First-principles data

When the aqueous conversion of [Ca(H2SiO4)(H2O)6] (capped octahedral, singlet, ligand bound by 1 O, protonated at O ×2) to [Ca(H3SiO4)(OH)(H2O)6] (dodecahedral, singlet, ligand bound by 1 O, protonated at O ×3) (balanced by liquid water; ligand, in any protonation state: silicate) is calculated with r2SCAN-D4/SMD//B3LYP-D4 with no outer waters (remark: not checked against measurements), the standard-state Gibbs free energy change (25 °C) is -0.1 kJ mol⁻¹.
We ran LC-ωPBE-D3(BJ)/SMD//B3LYP-D4 with no outer waters on the aqueous conversion of [La(H2PO4)2(H2O)7]⁺ (tricapped trigonal prismatic, singlet, ligand bound by 2 phosphoryl O, protonated at phosphoryl O ×4) to [La(H2PO4)2(H2O)5]⁺ (dodecahedral, singlet, ligand bound by 3 phosphoryl O, protonated at phosphoryl O ×4) (balanced by liquid water; ligand, in any protonation state: phosphate) (remark: not checked against measurements) and found that its standard-state Gibbs free energy change (25 °C) is -16.0 kJ mol⁻¹.